NbCo2B2 (No. 69) was studied in r2SCAN-L, where its volume equals 9.6 Å³ per atom. Ba3Au2Zn2As4 (No. 164) (+1.5% axial strain in the [1-100] direction) was studied in GGA-PBEsol (remark: without LO-TO splitting), where its top optical phonon equals 196 cm⁻¹. BaSrMnTeO6 (No. 216) was studied in GGA-PBEsol (remark: not the ground state; doubtful: the cell and its end members may not have kept one structure), where its energy of mixing from Ba2MnTeO6 and Sr2MnTeO6 in the Fm-3m structure equals 4.737 meV/atom. Within r2SCAN+SOC, TaWTiC3 (No. 146) is found to have an energy of formation of -0.21 eV per atom.